When alpha-zirconium nitride iodide (scheme: MBD-FI, parts: layers) is calculated with HSE06+TS (on r2SCAN+rVV10's structures), the E_exf (HSE06+TS) is 20.4 meV/Å^2. When Ge2SiH (P1) (scheme: MBD-FI, parts: layers) is calculated with HSE06+TS (on r2SCAN+rVV10's structures), the E_exf (HSE06+TS) is 23.1 meV/Å^2.